Calculated properties

Compound & Space group & System & Functional & Remark & Result \\
\hline
AsAuGe & C2, #5 & - & r²SCAN+SOC & The undoped crystal's own electrons and holes change the coefficient by 10 μV/K or more up to 10¹⁹ per cm³ at 600 K and up to 10²⁰ at 900 K, and the second set's often at heavier doping and lower temperature too. Those values hang on the gap, and on giving electrons and holes the same relaxation time. r2SCAN usually makes a gap too narrow. HSE06 gives these bands a gap of 0.46 eV & undoped Seebeck coefficient with scattering by density of states (300 K) -278 μV/K; undoped Seebeck coefficient with scattering by density of states (600 K) -75 μV/K; undoped Seebeck coefficient with scattering by density of states (900 K) -9 μV/K \\
Ag$_2$CuFeO$_4$ & P2/m, #10 & evaluated at temperature T = 600 K & r²SCAN+U & - & frequency below which heat is carried (50%) 69 cm-1; frequency below which heat is carried (90%) 222 cm-1 \\
S$_5$Sr$_2$ZnZr & Cmc2$_1$, #36 & - & r²SCAN+SOC & The undoped crystal's own electrons and holes change the coefficient by 10 μV/K or more up to 10¹⁸ per cm³ at 900 K, and the second set's often at heavier doping and lower temperature too. Those values hang on the gap, and on giving electrons and holes the same relaxation time. r2SCAN usually makes a gap too narrow. HSE06 gives these bands a gap of 1.73 eV & undoped conductivity over relaxation time (a, 600 K) 0.00011 ×10¹⁸ per Ω m s; undoped conductivity over relaxation time (a, 900 K) 0.011 ×10¹⁸ per Ω m s; undoped conductivity over relaxation time (b, 600 K) 1.2e-05 ×10¹⁸ per Ω m s; undoped conductivity over relaxation time (b, 900 K) 0.00081 ×10¹⁸ per Ω m s; undoped conductivity over relaxation time (c, 600 K) 4.3e-05 ×10¹⁸ per Ω m s; undoped conductivity over relaxation time (c, 900 K) 0.0034 ×10¹⁸ per Ω m s \\
TiSe3 & P21/m & electrons & HSE06+SOC & - & Seebeck coefficient at 600 K (doping 1e+18 per cm³) -348 μV/K; Seebeck coefficient at 600 K (doping 1e+19 per cm³) -458 μV/K; Seebeck coefficient at 600 K (doping 1e+20 per cm³) -276 μV/K; Seebeck coefficient at 600 K (doping 1e+21 per cm³) -112 μV/K \\